Computed values

crystal	symmetry	functional	computed band gap of a free layer [eV]
rhombohedral As₂Te₂S	R3̄m	optB86b-vdW	0.91